Computed values

Within r2SCAN's harmonic phonons, orthorhombic perovskite scandium aluminate is found to have a ΔE$_{g}$(ZPR) at fixed lattice constants with r²SCAN phonons of -657 meV and a band gap renormalization at 300 K (fixed lattice, r2SCAN phonons) of -730 meV.
CuZn2AlSe4 [I-42m] was studied in r2SCAN's harmonic phonons, where its ΔE$_{g}$(ZPR) at fixed lattice constants with r²SCAN phonons equals -55 meV and its band gap renormalization at 300 K (fixed lattice, r2SCAN phonons) equals -104 meV.